Simulation summary

Formula & Symmetry & Theory & Magnetic moment [Bohr magnetons per atom] \\
\hline
Cr2VO5 & P-1 & r²SCAN & 0.88 \\
Mn$_{2}$Pd$_{5}$Au$_{5}$ & C2/m, no. 12 & r²SCAN & 0.78 \\